Calculated properties

Task: estimate the r2SCAN with HSE06 band edges result for Cu substituting for Mg in hexagonal MgCN2 (P63/mmc, No. 194) (defect formation energy minimized over growth conditions).
Answer: formation energy with the Fermi level at midgap 3.38 eV

Q: What does r2SCAN with HSE06 band edges give for H in an interstitial position in tetragonal Cu2AlBS4 (I-4, No. 82) (defect formation energy minimized over growth conditions)?
A: The formation energy with the Fermi level at midgap is 1.78 eV.